Simulation summary

rev-vdW-DF2 predicts that atomic Cl adsorbed on Ni/Si-terminated NiSi(111) precovered with 1.9 Me-amd per nm² (1.54 nm² cell, Me-amd: N,N'-dimethylacetamidinate) (remark: this method missed its lab check on clean surfaces; the layer rearranges into a higher form than its reference, and a lower one may exist; the search may have missed a lower arrangement of the layer; the clean surface's cell may differ in width) has a shift in adsorption energy vs. the clean surface (positive if weaker) of 0.12 eV.

r²SCAN predicts that Fe diffusion via vacancies in hexagonal TaN in P$\bar{6}$m2 (substituting for Ta, as a complex with a vacant Ta site) has a net Bader charge of the Fe atom in the transition state of 0.74 e, a local magnetic moment on Fe in the transition state of 2.73 Bohr magnetons, a relaxation volume ΔV$_{rel}$ at the transition state of -3.8 Å³, a minimum Fe-N distance at the transition state of 2.24 Å and a minimum Fe-Ta distance at the transition state of 2.82 Å.

r²SCAN gives Cu migration along the Ti-terminated Rh(111)/TiN(111) coincidence interface (near-coincidence 16:13 cell, rotated through 13.9°, TiN layer under -0.4% and -0.4% in-plane strain) (remark: this method missed its lab check; an idealized interface; metastable, as the host can rebuild around the defect) a segregation energy relative to the most stable site in bulk Rh (negative = favourable) of -0.20 eV.

transition-state theory on r2SCAN+rVV10 gives the reaction Si-O + HBr → Si-Br + H-O of one molecule with one Si-O bond in OSG network (SiCOH) of composition Si$_{30}$C$_{10}$O$_{55}$H$_{30}$ with a third as many CH3 groups as silicon atoms (single site chosen for low product energy, bond length: 1.63 Å, attacked Si coordination: 3 O + 1 C, leaving O coordination: 2 Si, bond angle at that O: 151°) (remark: not checked against measurements; the glass is a bond-switching model; rough, as the saddle's unstable mode wasn't resolved; no tunnelling or back reaction) a log10 of the frequency factor in s⁻¹ at 900 °C, zero-point term included of 11.8.

ωB97X-D3(BJ) predicts that the reactant complex of the gas-phase ligand exchange Ni(CH2CHCH2)Cp + Al(N(CH3)2)3 → Ni(N(CH3)2)Cp + Al(CH2CHCH2)(N(CH3)2)2 (multiplicity: singlet) has a Ni-C bond length (bond that breaks during the reaction) of 1.94 Å, a Mayer bond order for the nickel–carbon bond that undergoes cleavage in the reaction of 2.01, an Al-N bond length (bond that breaks during the reaction) of 1.78 Å, a Mayer bond order for the aluminum–nitrogen bond that undergoes cleavage in the reaction of 1.12, a d(Ni–N) for the bond formed by the reaction of 4.23 Å and a Mayer bond index of the Ni-N bond that the reaction creates of 0.00.

r2SCAN+rVV10 gives the reaction Hf-O + H2 → Hf-H + H-O of one molecule with one Hf-O bond in HfAl$_{2}$O$_{5}$ glass (at one 2.11 Å bond picked as typical, with the attacked Hf bonded to 8 O, and the leaving O to 2 Al and 1 Hf at angles of 106° and 113° to the bond, before the molecule comes) (remark: a learned potential made the glass) a net Bader charge of the hafnium atom under attack of 2.68 e and a Bader charge q(O) of the leaving atom of -1.54 e.

optB88-vdW//rev-vdW-DF2 predicts that SiCl$_{2}$I on (010)-oriented ScSi with a mixed Sc/Si terminating layer (crystal axes chosen so that c < a < b) (remark: the same calculation in rev-vdW-DF2 missed its lab check) has an energy of formation from HCl(g), SiH$_{4}$(g), HI(g) and H$_{2}$(g) of -5.11 eV.

TASK gives an N dangling bond (backed by two Si) with O in place of the N near the interface of Si3N4 on the polar faces of GaN (2.5 Å into the amorphous Si3N4 from interface 2, the N face, (000-1), of GaN against Si3N4) (remark: one site in one model; one charge is only metastable; its depth differs with its charge; the same calculation in HSE06 missed its lab check) a 0/-1 CTL relative to the GaN VBM of 3.73 eV and a 0/-2 CTL relative to the GaN VBM of 3.67 eV.

G0W0@r2SCAN + r2SCAN relaxation energies gives a Ru substitutional on Ba ($\mathrm{Ru_{Ba}}$) in rhombohedral BaTiO$_{3}$ (remark: not converged with the cell's size; less sure for a partly filled d or f shell; the carriers may be the host's own; a charge may not be stable; the host's gap is unsure; a doubtful quasiparticle; not checked against measurements) an ε(-1/-2) − E$_{v}$ of 3.68 eV.

RPBE//rev-vdW-DF2 predicts that the elementary step SiBrN(CH$_{3}$)$_{2}$(ad) → N(CH$_{3}$)$_{2}$(ad) + SiBr(ad) on HfSi(210) terminated by Si atoms (axis order b < c < a) has a forward activation barrier from the adsorbed reactant of 0.76 eV.

r²SCAN predicts that an O atom (bonded to 3 In and 1 Zn; 2.91 Å from the defect) at interstitial H (charge +1; as a hydroxyl; nearest metals Zn at 2.4 Å, Zn at 2.5 Å, Zn at 2.5 Å, In at 2.6 Å and In at 2.7 Å) in non-crystalline In–Ga–Zn oxide with [In]:[Ga]:[Zn] = 5:1:3 (remark: such values missed their lab check; a learned potential made the glass; the structure isn't a minimum in HSE06; includes a lasting rearrangement of the glass) has a C_Q (e²qQ/h) of ¹⁷O of 4.16 MHz and an electric-field-gradient (EFG) asymmetry η of 0.78.

rev-vdW-DF2//r2SCAN+rVV10 gives the ligand transfer F* + NbCl5 → Cl* + NbFCl4, which hands Cl to a top La atom (originally bonded to 9 F) on LaF$_{3}$(0001) slab (simulation cell with a 1.33 nm² cross-section parallel to the surface) (remark: not checked against measurements) a ΔE$_{min}$ of the bound states found relative to the separated reactants of -1.84 eV and a ΔE$_{reaction}$, most strongly bound state found to noninteracting products of 1.52 eV.

r2SCAN+rVV10 predicts that reconstructed fluorinated h-La$_{2}$O$_{3}$(0001) with F, after substitution of 3.3 O nm⁻² by 2 F apiece (simulation cell with a 1.20 nm² cross-section parallel to the surface) (remark: a rebuilt layer, which a real surface needn't reach; the slab may be too thin) has a number of broken back bonds per cell of 12.

r2SCAN molecular dynamics predicts that the recoil ejection of Ti(OH) from the surface of hydroxylated anatase TiO2(001), with 4.7 terminal OH per nm² (E$_{recoil}$ = 16.73 eV applied to Ti(OH) as a whole along the outward surface normal, 4 Ti-O surface bonds, Ti 2.25 Å below the topmost atom, 1.28 nm² cell, 0 K, single trajectory, desorbing fragment = kicked atoms and any ligands dragged along, minus those lost) has an out-of-plane kinetic energy of the departing fragment at 7.63 fs of 15.17 eV, an out-of-plane kinetic energy of the departing fragment at 15.18 fs of 12.46 eV, an out-of-plane kinetic energy of the departing fragment at 24.36 fs of 9.00 eV, an out-of-plane kinetic energy of the departing fragment at 34.78 fs of 5.64 eV, an out-of-plane kinetic energy of the departing fragment at 48.9 fs of 3.45 eV and an out-of-plane kinetic energy of the departing fragment at 67.44 fs of 1.66 eV.

HSE06-D3(BJ)//r2SCAN+rVV10 predicts that the etch step (*Ge)(*GeH)GeBr2 + HBr(g) → (*Ge)GeBr3 + *GeH2 (HBr breaking the Ge-Ge chain bond; once the site has reacted with 1 HBr) on H-covered Ge(110) with one adatom bound to each topmost Ge (computational cell spanning 1.36 nm² in the surface plane) (remark: its k-points omit Γ, so the gap may be too wide) has a calculated band gap of the thin slab before the reaction step, including surface states of 1.83 eV, a vacuum-aligned HOMO level of the starting slab of -5.57 eV and a vacuum-aligned LUMO level of the starting slab of -3.74 eV.

r2SCAN ΔSCF on r2SCAN+rVV10 geometries gives a C atom (in a molecule with no bond to the surface; bonded to 2 H and 2 C; one of 2 alike) of intact adsorbed BuPO3H2 on (101) face of alpha-cristobalite SiO$_{2}$ with 2.4 O-bound trimethylsilyl groups and 2.4 OH groups per square nanometre (adsorbate coverage of 0.61 per nm²) (remark: not checked against measurements; one of several forms of this termination) a core-level C 1s binding-energy shift (relative to C bonded to 2 H and 2 C in gaseous BuPO3H2, a mean over 2 such atoms) of -0.64 eV, an initial-state part of the C 1s shift (relative to C bonded to 2 H and 2 C in gaseous BuPO3H2, a mean over 2 such atoms) of -0.06 eV and a final-state (screening) part of the C 1s shift (relative to C bonded to 2 H and 2 C in gaseous BuPO3H2, a mean over 2 such atoms) of -0.58 eV.

r2SCAN on r2SCAN+rVV10 geometries predicts that a C atom (in C6H18HfN3; bonded to 3 H and N; one of 6 alike) of the adsorbed product of the step Hf(NMe2)4 → Hf(NMe2)3* + NMe2* on W(110) surface with a 1/2 ML (2×1) oxygen overlayer in threefold sites (adsorbate coverage of 0.88 per nm²) (remark: the product may have lower forms) has a Bader atomic charge q(C) in the electronic ground state of 0.30 e, a Bader charge on C in the core-hole state, including the charge of the hole of -0.80 e, a Bader electrons gained by the adsorbate upon core-hole creation (overestimates the charge transfer) of 0.45 and a difference between the highest and lowest initial-state C 1s shifts of like atoms of 0.41 eV.

CCSD(T)//ωB97X-D3(BJ) gives the gas-phase dissociative electron attachment e⁻ + SiCl2(OtBu) → SiCl(OtBu) + Cl⁻ (remark: not checked against measurements) a thermochemical threshold at 0 K of -0.84 eV.

ωB97M-V//r2SCAN+rVV10 gives the etch step *HfF5 + *O + HF(g) + HF(g) → *HfF5-F + *O-H + HF(g) (HF splitting its H-F bond over HfF5 and O, with a second HF as the proton's relay) on amorphous HfO$_{2}$ (6.7 F nm⁻²) (at a site where one Hf atom starts bonded to F at 1.89, F at 2.06, F at 2.09, F at 2.15, F at 2.16, O at 1.96 Å, 1.19 nm² cell) (remark: not checked against measurements; an adsorbed atom ends beneath the surface; one patch of a glass that a learned potential made; one site of one small amorphous model; the surface is metastable, as it has a lower form) a minimum ΔE$_{rxn}$ over the sites sampled (separated reactants → separated products) of -0.88 eV.

RPBE//rev-vdW-DF2 gives the reaction Mo((CH3)3CN)2(N(CH3)2)2(g) + 12 HCOOH(g) → Mo(s) + 2 CH3C(CH2)CH3(g) + 8 CO2(g) + 8 CO(g) + 13 H2(g) + 4 NH3(g) (remark: this method missed its lab check, putting depositions too far uphill) a reaction energy from total electronic energies of 6.63 eV, a Gibbs free energy of reaction at 200 °C and 1 bar partial pressure of each gas of -10.37 eV, a Gibbs free energy of reaction at 300 °C and 1 bar partial pressure of each gas of -13.25 eV and a Gibbs free energy of reaction at 400 °C and 1 bar partial pressure of each gas of -16.16 eV.

HSE06 on r2SCAN geometries predicts that a Ga atom (bonded to 4 O; 3.91 Å from the defect) at an O vacancy (charge 0; the missing O was bonded to 3 Ga; nearest metals Ga at 1.6 Å, Ga at 1.7 Å, Ga at 2.1 Å, Zn at 2.8 Å and Ga at 3.0 Å) in amorphous Ga-Zn oxide (Ga:Zn = 5:1) (remark: such values missed their lab check; a learned potential made the glass) has a ⁷¹Ga C_Q of 15.0 MHz.

HSE06 on r2SCAN geometries predicts that a Zn atom (bonded to 3 O; to 4 O without the defect; 1.71 Å from the defect) at an O vacancy with one H 4.2 Å away (charge -1; as H on metal; the missing O was bonded to 1 In and 2 Ga; the metals nearest to the vacant site are Zn at 1.7 Å, In at 1.8 Å, In at 2.3 Å, In at 2.4 Å and Ga at 3.5 Å) in non-crystalline In–Ga–Zn oxide with [In]:[Ga]:[Zn] = 4:1:1 (remark: such values missed their lab check; a learned potential made the glass; metals trap two of the electrons, and in HSE06 such forms are almost never as stable as charge +1) has a ⁶⁷Zn quadrupolar coupling constant C_Q of -15.0 MHz.

optB88-vdW on rev-vdW-DF2 geometries predicts that an ordered monolayer of the phosphonic acid C11H23O3P (R-PO(OH)2 → RPO3H* + H*, R = undec-10-enyl, H* on a surface anion) on clean wz-ZnO(10$\bar{1}$0) surface (molecular coverage 3.98 nm⁻², 2 per periodic cell) (remark: not checked against measurements; a proton has passed between the heads, so the equation gives their average form) has an energy of reaction per attached molecule starting from the unfunctionalised substrate and the gas (negative if downhill) of -4.14 eV.

DD-PBE0 on HSE06 geometries gives Mg on Zr's site next to Ta on Zr's site in monoclinic ZrO2 in P21/c (charge 0, spin 1/2, about C1 symmetry, nucleus: O with 3 Zr at 2.03 to 2.18 Å, 2.92 Å from the atom with the most spin) (remark: this charge is never the stable one) an a$_{iso}$(¹⁷O) of -3.69 MHz, an anisotropic part b of the ¹⁷O hyperfine interaction (A∥ = a$_{iso}$ + 2b) of -4.69 MHz, a quadrupolar coupling constant χ of oxygen-17 of -0.89 MHz and an atomic spin population (Voronoi partitioning) of 0.026 electrons.